DFT results

Formula & System & Method & Remark & Result \\
\hline
gas-phase dissociation TaCl3(NEtMe) → TaCl3 + NEtMe & - & B2GP-PLYP-D3(BJ)//ωB97X-D3(BJ) & not checked against measurements; a ground state's spin is unsure & bond dissociation energy D_0 3.99 eV \\
reaction 3 AlH3(N(CH3)3)(g) + Ni(CO)4(g) → NiAl3(s) + 3 N(CH3)3(g) + 4 CO(g) + 9/2 H2(g) & - & optB88-vdW//rev-vdW-DF2 & this method missed its lab check, putting depositions too far uphill & reaction energy from total electronic energies 1.71 eV; Gibbs free energy of reaction at 200 °C and 1 bar partial pressure of each gas -3.11 eV; Gibbs free energy of reaction at 300 °C and 1 bar partial pressure of each gas -4.04 eV; Gibbs free energy of reaction at 400 °C and 1 bar partial pressure of each gas -4.96 eV \\
N-doped tetragonal (P42/nmc) ZrO$_{2}$ with N on 3.12% of anion sites and charge-compensating O vacancies on 1.56% of O sites & unstrained Zr$_{32}$O$_{61}$N$_{2}$ supercell & r2SCAN+rVV10 & - & effective coordination number (ECN) of Zr 6.7; mean bond length around Zr 2.160 Å; effective coordination number (ECN) of O 3.4; mean bond length around O 2.159 Å; effective coordination number (ECN) of N 3.8; mean bond length around N 2.165 Å \\
isolated neutral Sr–Te diatomic system & energy: CM frame, scattering: classical, potential: repulsive part, state: lowest found & scalar-relativistic Hartree-Fock & not checked against measurements & cross section for momentum transfer at an energy of 100 eV 5.86 Å²; cross section for momentum transfer at an energy of 300 eV 3.51 Å²; cross section for momentum transfer at an energy of 1000 eV 1.88 Å²; cross section for momentum transfer at an energy of 3000 eV 0.992 Å² \\
the transition state in the aqueous oxidation of the Si-H bond of SiH3-H by peracetic acid & 3 further explicit waters, etchant at 1 mol/L, one-step oxidation; at this point: Si-O forms, H-O forms, Si-H breaks, O-O breaks and H transfer & B3LYP-D4/C-PCM & - & length of the Si–H bond to the leaving group 1.587 Å; imaginary frequency magnitude 573 1/cm; length of the forming Si–O bond 1.781 Å; angle between the forming bond and the leaving-group bond 65 degrees \\
intermediate of the gas-phase silylation Rh(acac)(cod) + Si2H6 → Rh(SiH3)(cod) + SiH3OC(CH3)(CHC(CH3)(O)) & singlet, whose only reacting bonds are the old Rh-O and the new Rh-Si; acac: acetylacetonate, cod: 1,5-cyclooctadiene & PW6B95-D3(BJ)//ωB97X-D3(BJ) & not checked against measurements & enthalpy relative to the separated reactants at 298 K -33.9 kJ/mol \\
(001)-oriented ferroelectric KNbO$_{3}$ film (P4mm) sandwiched between short-circuited TiC(001) electrodes & 17 cation planes thick, ending in KO, rock-salt TiC strained to fit the film, abrupt single-domain model, at the interface that the polarization points toward & r2SCAN+rVV10 & not checked against measurements; the electrode is strained by up to 8.1% & interlayer spacing between the last cation layer of the film and the first electrode layer 2.61 Å; first-layer buckling of the electrode 1.02 Å; electrode Bader charge (half nearest the interface) 1.77 e/nm²; average atoms-in-molecules (AIM) charge q(O) of the film's outermost oxygen -1.25 e; height of the film's outermost O atom relative to its last cation plane 0.14 Å \\
Si-terminated bare CoSi$_{2}$(111) surface (outermost trilayer Si-Co-Si) & Mo atom (in F4Mo; bonded to 4 F, and to Co of the surface) of reacted MoF6 (split into F4Mo (on Co and Si) and 2 × F (on Si)), coverage = 0.91/nm2 & RPBE ΔSCF on r2SCAN+rVV10 geometries & its lab check passed, but had no case like this; its calibration, in a metal, may not carry over; other products may be lower; less sure for a transition metal in a compound & Mo 3d5/2 BE (vs. E$_{F}$, one-point calibration to experiment) 229.84 eV \\